Computed values

HSE06+D3 gives IAtCl2 (P-1) (at 0.5 gigapascals) a calculated band gap of 1.37 eV. MACE-MPA-0 (machine-learned potential) predicts that Ti2CrAg (P4/mmm) (remark: doubtful: it relaxed to a cell whose proportions differ from the given one's by over 8%; without LO-TO splitting) has a highest zone-center phonon frequency of 234 cm-1. r2SCAN predicts that GeSn2Se2Te (Fmm2) (remark: doubtful: it includes the strain energy of another functional's geometry) has a formation energy of -0.25 eV/atom. SCAN gives KAgO2 (Pmmm) (-1% biaxial strain in the (001) plane) a mean electron effective mass of 0.76 m_e. LDA gives Mg2Pb3Se4Te (Imm2) a hole mass (harmonic mean over directions) of 0.971 m_e. HSE06 gives Ba2BiSbO6 (R-3) a mean electron effective mass of 0.35 m_e. evGW0@r²SCAN gives Sr2ScIn3O8 (R-3m) a calculated smallest direct gap of 3.832 eV. LDA (VWN) gives Y3ZrRh4 (P4/mmm) (+2% biaxial strain in the (001) plane) a density of states within about 0.2 eV of the Fermi level of 0.635 states/eV per atom.